DFT results

When Mo3V2Ta in P4/mmm is calculated with r2SCAN meta-GGA, the E_f is -0.12 eV atom⁻¹.